Relaxed structures from a DFT study of the reaction N-H* + VOCl3 → N-VOCl2* + HCl (first ligand exchange) on β-Si3N4(0001) with 6.0 NH2 and 6.0 NH per nm²

They can include metastable forms and reference structures, such as a clean host or a free molecule. Learned potentials proposed many of the starting structures, and made any amorphous part.

A slab (Cl2H44N69OSi45V), relaxed in r2SCAN+rVV10 with the first 60 atoms held:
162
Lattice="13.1581 0 0 -6.5791 11.3953 0 0 0 27.5" pbc="T T F"
H 10.907 0.976 6
H 6.859 1.361 6
H 1.971 1.461 6
H 4.328 4.775 6
H 0.28 5.159 6
H 8.55 5.26 6
H -2.251 8.573 6
H 6.859 8.958 6
H 1.971 9.058 6
H 4.546 1.866 6.36
H -0.657 2.727 6.36
H 9.269 3.005 6.359
H -2.033 5.664 6.36
H 5.922 6.525 6.36
H 2.689 6.803 6.359
H 4.546 9.463 6.36
H -0.657 10.323 6.36
H -3.89 10.602 6.359
N 8.772 0 7.197
Si 10.487 0.212 7.197
Si 7.731 1.379 7.197
Si 1.52 2.207 7.197
N -0.203 2.392 7.197
N 4.609 2.426 7.197
N 8.752 2.779 7.197
N 2.193 3.798 7.197
Si 3.908 4.011 7.197
Si 1.152 5.177 7.197
Si 8.099 6.006 7.197
N -1.97 6.225 7.197
N 6.376 6.191 7.197
N 2.173 6.577 7.197
N -4.386 7.597 7.197
Si -2.672 7.809 7.197
Si 7.731 8.975 7.197
Si 1.52 9.804 7.197
N -0.203 9.989 7.197
N 4.609 10.023 7.197
N -4.406 10.375 7.197
N 4.386 0 8.649
N 10.985 1.02 8.649
N 1.97 1.372 8.649
N 6.783 1.406 8.649
Si 5.059 1.591 8.649
Si -1.152 2.42 8.649
Si 9.251 3.586 8.649
N -2.193 3.799 8.649
N 4.406 4.818 8.649
N 0.203 5.205 8.649
N 8.549 5.171 8.649
Si -1.52 5.389 8.649
Si 5.427 6.218 8.649
Si 2.672 7.384 8.649
N 4.386 7.597 8.649
N -2.173 8.617 8.649
N 1.97 8.969 8.649
N 6.782 9.003 8.649
Si 5.059 9.188 8.649
Si -1.152 10.017 8.649
Si -3.908 11.183 8.649
N 8.774 0 10.135
Si 10.493 0.198 10.095
Si 7.737 1.39 10.104
Si 1.509 2.207 10.102
N -0.218 2.395 10.092
N 4.618 2.412 10.095
N 8.762 2.791 10.098
N 2.193 3.797 10.128
Si 3.915 3.998 10.103
Si 1.16 5.189 10.101
Si 8.084 6.007 10.103
N -1.962 6.213 10.092
N 6.359 6.189 10.095
N 2.179 6.592 10.095
N -4.387 7.597 10.129
Si -2.667 7.799 10.102
Si 7.738 8.987 10.103
Si 1.504 9.803 10.105
N -0.219 9.99 10.095
N 4.618 10.009 10.095
N -4.399 10.389 10.094
Si -1.167 2.423 11.541
N 4.384 0 11.647
N 10.998 1.003 11.551
N 1.942 1.371 11.558
N 6.797 1.417 11.56
Si 5.075 1.586 11.559
Si 9.242 3.606 11.557
N -2.196 3.805 11.646
N 4.408 4.798 11.557
N 0.215 5.215 11.554
N 8.53 5.177 11.558
Si -1.504 5.394 11.555
Si 5.414 6.201 11.558
Si 2.664 7.403 11.558
N 4.384 7.592 11.646
N -2.169 8.6 11.555
N 1.95 8.977 11.56
N 6.795 9.016 11.557
Si 5.078 9.174 11.553
Si -1.164 10.005 11.558
Si -3.913 11.194 11.558
N -0.168 2.451 12.946
N 4.551 2.45 12.935
N 8.754 2.715 12.934
N 6.418 6.211 12.939
N -2.017 6.256 12.936
N 2.167 6.528 12.939
N -0.158 10.016 12.938
N 4.548 10.035 12.933
N -4.408 10.318 12.937
Si 10.454 0.198 12.982
Si 7.713 1.361 13.034
Si 1.544 2.208 13.023
Si 3.893 4.025 13.023
Si 1.144 5.167 13.02
Si 8.113 6.007 13.025
Si -2.684 7.829 13.023
Si 7.719 8.957 13.028
Si 1.531 9.794 13.036
N 8.771 -0.001 13.2
N 2.186 3.799 13.173
N 8.771 7.595 13.18
H 4.152 1.82 13.63
H -0.434 3.235 13.552
H -2.423 5.621 13.621
H 2.914 6.497 13.632
H 6.074 6.88 13.627
H 4.142 9.404 13.625
H -3.658 10.283 13.626
H -0.503 10.677 13.633
H 9.398 2.833 13.709
H 12.054 1.485 13.994
N 11.166 1.039 14.354
N 6.707 1.287 14.427
N 2.069 1.369 14.431
N 4.323 4.925 14.43
N 0.131 5.066 14.411
N 8.672 5.18 14.434
N -2.249 8.729 14.427
N 6.719 8.879 14.428
N 2.095 8.972 14.432
H 1.754 0.414 14.535
H 6.036 2.03 14.553
H 5.3 5.128 14.583
H -0.537 5.802 14.583
H 1.787 8.032 14.619
H -1.273 8.928 14.591
H 6.051 9.614 14.607
H 8.291 4.273 14.66
H 7.209 1.105 15.286
H 1.916 1.881 15.29
H 3.872 4.622 15.281
H 0.571 4.749 15.264
H 8.73 5.752 15.265
H -2.721 8.459 15.278
H 7.188 8.606 15.28
H 2.211 9.517 15.274
V 11.008 1.11 16.113
O -0.835 1.815 16.606
Cl 9.254 2.303 16.66
Cl 4.302 10.458 16.863

A slab (Cl2H44N69OSi45V), relaxed in r2SCAN+rVV10 with the first 60 atoms held:
162
Lattice="13.1581 0 0 -6.5791 11.3953 0 0 0 27.5" pbc="T T F"
H 10.907 0.976 6
H 6.859 1.361 6
H 1.971 1.461 6
H 4.328 4.775 6
H 0.28 5.159 6
H 8.55 5.26 6
H -2.251 8.573 6
H 6.859 8.958 6
H 1.971 9.058 6
H 4.546 1.866 6.36
H -0.657 2.727 6.36
H 9.268 3.005 6.359
H -2.033 5.664 6.36
H 5.922 6.525 6.36
H 2.69 6.803 6.359
H 4.546 9.463 6.36
H -0.657 10.323 6.36
H -3.89 10.602 6.359
N 8.772 0 7.197
Si 10.487 0.212 7.197
Si 7.731 1.378 7.197
Si 1.52 2.207 7.197
N -0.203 2.392 7.197
N 4.609 2.426 7.197
N 8.752 2.779 7.197
N 2.193 3.798 7.197
Si 3.908 4.011 7.197
Si 1.152 5.177 7.197
Si 8.099 6.006 7.197
N -1.97 6.225 7.197
N 6.376 6.19 7.197
N 2.173 6.577 7.197
N -4.386 7.597 7.197
Si -2.672 7.809 7.197
Si 7.731 8.975 7.197
Si 1.52 9.804 7.197
N -0.203 9.989 7.197
N 4.609 10.023 7.197
N -4.406 10.375 7.197
N 4.386 0 8.649
N 10.985 1.02 8.649
N 1.97 1.372 8.649
N 6.782 1.406 8.649
Si 5.059 1.591 8.649
Si -1.152 2.42 8.649
Si 9.251 3.586 8.649
N -2.193 3.798 8.649
N 4.406 4.818 8.649
N 0.203 5.205 8.649
N 8.549 5.171 8.649
Si -1.52 5.39 8.649
Si 5.427 6.218 8.649
Si 2.672 7.384 8.649
N 4.386 7.597 8.649
N -2.173 8.617 8.649
N 1.97 8.969 8.649
N 6.782 9.003 8.649
Si 5.059 9.188 8.649
Si -1.152 10.017 8.649
Si -3.908 11.183 8.649
N 8.771 -0.001 10.127
Si 10.492 0.202 10.104
Si 7.738 1.393 10.104
Si 1.505 2.208 10.103
N -0.22 2.393 10.097
N 4.617 2.414 10.095
N 8.762 2.792 10.096
N 2.192 3.799 10.128
Si 3.913 3.998 10.102
Si 1.157 5.187 10.103
Si 8.087 6.007 10.103
N -1.96 6.212 10.095
N 6.361 6.189 10.093
N 2.184 6.588 10.095
N -4.386 7.598 10.127
Si -2.665 7.797 10.103
Si 7.74 8.988 10.102
Si 1.504 9.807 10.092
N -0.22 9.988 10.095
N 4.615 10.009 10.098
N -4.4 10.392 10.096
Si 2.679 7.398 11.547
N 1.949 8.966 11.547
N 4.383 0.004 11.645
N 10.988 1.001 11.56
N 1.952 1.382 11.558
N 6.796 1.422 11.557
Si 5.078 1.589 11.558
Si -1.164 2.407 11.561
Si 9.247 3.604 11.559
N 4.407 4.803 11.556
N 0.219 5.231 11.562
N 8.534 5.177 11.556
Si -1.505 5.388 11.56
Si 5.423 6.202 11.556
N 4.392 7.595 11.648
N -2.171 8.6 11.556
N 6.799 9.015 11.557
Si 5.082 9.183 11.555
Si -1.175 10.007 11.551
Si -3.916 11.204 11.558
N -2.191 3.8 11.65
N -0.158 2.418 12.942
N 4.574 2.455 12.943
N 8.747 2.732 12.94
N 6.426 6.216 12.937
N -2.013 6.257 12.938
N -0.165 10.027 12.93
N 4.559 10.051 12.933
N -4.409 10.329 12.939
Si 10.479 0.232 13.03
Si 7.716 1.373 13.03
Si 1.537 2.213 13.025
Si 3.903 4.02 13.021
Si 1.141 5.162 13.027
Si 8.122 6.008 13.023
N 2.2 6.531 12.959
Si -2.68 7.829 13.027
Si 7.727 8.964 13.024
Si 1.523 9.846 12.97
N 8.771 0.005 13.155
N 2.196 3.806 13.177
N -4.386 7.599 13.179
H 4.177 1.823 13.637
H 9.49 2.701 13.637
H -0.512 3.069 13.64
H -2.411 5.626 13.632
H 3.017 6.366 13.558
H 6.079 6.886 13.622
H -3.658 10.294 13.628
H -0.506 10.691 13.625
H 4.341 9.429 13.703
H 1.867 7.859 14.121
N 6.743 1.264 14.443
N 2.106 1.391 14.431
N 4.322 4.949 14.414
N 0.154 5.117 14.437
N 8.683 5.184 14.431
N -2.246 8.73 14.431
N 1.918 8.876 14.384
N 6.735 8.894 14.434
N 10.891 1.107 14.45
H 1.794 0.443 14.584
H 11.862 1.307 14.636
H 8.363 4.241 14.596
H 5.294 5.168 14.575
H -0.501 5.873 14.581
H -1.268 8.901 14.613
H 6.095 2.006 14.656
H 6.142 9.677 14.664
H 10.398 0.807 15.282
H 7.227 0.926 15.265
H 2.073 1.932 15.283
H 3.85 4.697 15.27
H 0.649 4.906 15.293
H 8.678 5.73 15.28
H -2.716 8.444 15.279
H 7.191 8.541 15.263
V 2.121 9.172 16.115
O 2.142 10.741 16.274
Cl 4.023 8.297 16.725
Cl 0.419 8.288 17.155

A slab (Cl2H44N69OSi45V), relaxed in r2SCAN+rVV10 with the first 60 atoms held:
162
Lattice="13.1581 0 0 -6.5791 11.3953 0 0 0 27.5" pbc="T T F"
H 10.907 0.976 6
H 6.859 1.361 6
H 1.971 1.461 6
H 4.328 4.775 6
H 0.28 5.159 6
H 8.55 5.26 6
H -2.251 8.573 6
H 6.859 8.958 6
H 1.971 9.058 6
H 4.546 1.866 6.36
H -0.657 2.727 6.36
H 9.268 3.005 6.359
H -2.033 5.664 6.36
H 5.922 6.525 6.36
H 2.69 6.803 6.359
H 4.546 9.463 6.36
H -0.657 10.323 6.36
H -3.89 10.602 6.359
N 8.772 0 7.197
Si 10.487 0.212 7.197
Si 7.731 1.378 7.197
Si 1.52 2.207 7.197
N -0.203 2.392 7.197
N 4.609 2.426 7.197
N 8.752 2.779 7.197
N 2.193 3.798 7.197
Si 3.908 4.011 7.197
Si 1.152 5.177 7.197
Si 8.099 6.006 7.197
N -1.97 6.225 7.197
N 6.376 6.19 7.197
N 2.173 6.577 7.197
N -4.386 7.597 7.197
Si -2.672 7.809 7.197
Si 7.731 8.975 7.197
Si 1.52 9.804 7.197
N -0.203 9.989 7.197
N 4.609 10.023 7.197
N -4.406 10.375 7.197
N 4.386 0 8.649
N 10.985 1.02 8.649
N 1.97 1.372 8.649
N 6.782 1.406 8.649
Si 5.059 1.591 8.649
Si -1.152 2.42 8.649
Si 9.251 3.586 8.649
N -2.193 3.798 8.649
N 4.406 4.818 8.649
N 0.203 5.205 8.649
N 8.549 5.171 8.649
Si -1.52 5.39 8.649
Si 5.427 6.218 8.649
Si 2.672 7.384 8.649
N 4.386 7.597 8.649
N -2.173 8.617 8.649
N 1.97 8.969 8.649
N 6.782 9.003 8.649
Si 5.059 9.188 8.649
Si -1.152 10.017 8.649
Si -3.908 11.183 8.649
N 8.771 -0.001 10.127
Si 10.493 0.202 10.104
Si 7.738 1.393 10.104
Si 1.505 2.208 10.103
N -0.22 2.393 10.097
N 4.618 2.414 10.096
N 8.762 2.793 10.096
N 2.192 3.799 10.129
Si 3.913 3.998 10.102
Si 1.157 5.187 10.103
Si 8.087 6.007 10.103
N -1.96 6.212 10.096
N 6.361 6.189 10.093
N 2.184 6.588 10.095
N -4.386 7.598 10.127
Si -2.665 7.797 10.103
Si 7.74 8.988 10.103
Si 1.504 9.807 10.092
N -0.22 9.989 10.095
N 4.615 10.009 10.097
N -4.4 10.392 10.096
Si 2.679 7.398 11.547
N 1.949 8.966 11.546
N 4.383 0.004 11.646
N 10.989 1.001 11.56
N 1.952 1.382 11.558
N 6.796 1.422 11.557
Si 5.078 1.589 11.558
Si -1.164 2.407 11.561
Si 9.247 3.604 11.559
N 4.407 4.803 11.556
N 0.219 5.231 11.562
N 8.534 5.177 11.556
Si -1.505 5.388 11.56
Si 5.423 6.202 11.556
N 4.392 7.595 11.648
N -2.171 8.6 11.556
N 6.798 9.016 11.557
Si 5.082 9.183 11.555
Si -1.175 10.007 11.551
Si -3.916 11.204 11.558
N -2.191 3.8 11.65
N -0.158 2.418 12.941
N 4.575 2.455 12.943
N 8.748 2.731 12.94
N 6.426 6.216 12.937
N -2.013 6.257 12.939
N -0.165 10.027 12.931
N 4.559 10.051 12.933
N -4.409 10.33 12.939
Si 10.479 0.232 13.03
Si 7.717 1.373 13.029
Si 1.538 2.213 13.025
Si 3.904 4.02 13.022
Si 1.142 5.162 13.028
Si 8.122 6.008 13.023
N 2.2 6.532 12.959
Si -2.681 7.829 13.027
Si 7.727 8.964 13.024
Si 1.523 9.846 12.969
N 8.772 0.005 13.155
N 2.196 3.806 13.177
N -4.386 7.599 13.179
H 4.178 1.823 13.638
H 9.491 2.699 13.637
H -0.512 3.07 13.64
H -2.413 5.626 13.632
H 3.017 6.367 13.559
H 6.079 6.887 13.621
H -3.658 10.294 13.628
H -0.505 10.692 13.625
H 4.334 9.427 13.7
H 1.861 7.857 14.117
N 10.892 1.108 14.449
N 6.745 1.264 14.444
N 2.106 1.391 14.431
N 4.323 4.949 14.413
N 0.154 5.117 14.437
N 8.683 5.183 14.43
N -2.247 8.731 14.431
N 1.916 8.874 14.383
N 6.734 8.893 14.434
H 1.793 0.444 14.586
H 11.863 1.307 14.633
H 8.365 4.24 14.593
H 5.294 5.171 14.574
H -0.503 5.871 14.579
H -1.269 8.905 14.612
H 6.097 2.006 14.659
H 6.138 9.675 14.66
H 10.401 0.804 15.281
H 7.231 0.926 15.265
H 2.076 1.933 15.283
H 3.849 4.703 15.27
H 0.648 4.906 15.293
H 8.674 5.729 15.28
H -2.716 8.444 15.279
H 7.19 8.544 15.264
V 2.124 9.164 16.113
O 2.185 10.731 16.272
Cl 4.001 8.234 16.722
Cl 0.398 8.327 17.152
